Computed values

compound & symmetry & case & functional & remark & result \\
\hline
TiHfSSe3 & P3m1 & at 1 GPa & r2SCAN+rVV10 & - & lowest optical phonon at the zone centre (negative if imaginary) 29.28 cm⁻¹ \\
Ir$_{3}$Si$_{2}$Al & P4/mmm, #123 & - & AM05 & doubtful: it includes the strain energy of another functional's geometry & formation energy -0.6 eV per atom \\
NaTaOCl$_{4}$ & C2, #5 & biaxially strained by -0.8% in the (100) plane & r2SCAN+D3(BJ) & - & calculated smallest direct gap 3.244 eV \\
TiNiPd$_{2}$ & F222, #22 & - & RPA@r2SCAN & - & energy of mixing from TiPd3 and TiNi3 in the I4/mmm structure 5.430 meV/atom \\
Cu$_{2}$ZrTe$_{3}$ & C2/m, #12 & pressurized to 8 GPa & r²SCAN & - & volume 22 Å³ per atom \\
Ca$_{4}$As$_{2}$BrI & R$\bar{3}$m, #166 & - & PBEsol & without LO-TO splitting & highest zone-center phonon 234 cm⁻¹ \\
Sr$_{2}$CAs$_{2}$ClBr & Cm, #8 & [010] axis strained by -1.5%, remaining dimensions unchanged & WC & - & energy relative to the unstrained cell 0.915 meV/atom; uniaxial stress, positive in tension -0.563 GPa \\
K$_{2}$HfTeO$_{6}$ & Fm$\bar{3}$m, #225 & +2.4% [001] uniaxial strain & r2SCAN+D3(BJ) & without LO-TO splitting & highest zone-center phonon 845 cm⁻¹ \\
Mg$_{2}$Pb$_{2}$SSe$_{3}$ & P3m1, #156 & - & HSE06 & - & calculated band gap 1.6 eV \\
BeZn$_{3}$O$_{4}$ & I$\bar{4}$2m, #121 & - & r²SCAN & without LO-TO splitting & highest zone-center phonon 673 cm⁻¹ \\
Ni2In-type CaH$_{2}$ & - & relaxed from Cmcm & PBEsol & - & bulk modulus 53 GPa \\
SrO4I2 & Ccce & - & HSE06+D3 & - & volume 20 Å³ per atom \\